Zn3Te2Se in No. 9, (010) face / r2SCAN / surface energy γ 0.34 J m⁻²
CaCdSb2 in No. 62, (310) face / r²SCAN+rVV10 / surface energy γ 0.61 J m⁻²
ErPd2Ge in No. 62, (101) face / r2SCAN / surface energy γ 1.36 J m⁻²
La5Pb3 in No. 193, (10-10) face / r²SCAN+rVV10 / surface energy γ 0.94 J m⁻²
Ta11PtSi24 in No. 5, (11-1) face / r2SCAN / surface energy γ 1.81 J m⁻²
TaFe2B2 in Pmc21, (001) surface / r2SCAN / surface energy γ 2.96 J m⁻²
NiPdSi2 in No. 26, (011) face, without spin polarization / r2SCAN / surface energy γ 1.63 J m⁻²
KCuSe4 in No. 19, (013) face / r²SCAN+rVV10 / surface energy γ 0.34 J m⁻²
HfMoC2 in No. 160, (01-15) face / r2SCAN / surface energy γ 2.73 J m⁻²
A15 Ta3Sn, (310) face / r²SCAN+rVV10 / surface energy γ 2.52 J m⁻²
Cu2MgO4 in No. 88, (101) face / r2SCAN (remark: may be polar) / surface energy γ 1.56 J m⁻²
Ti2NiAl3 in No. 123, (102) face, without spin polarization / r2SCAN / surface energy γ 2.05 J m⁻²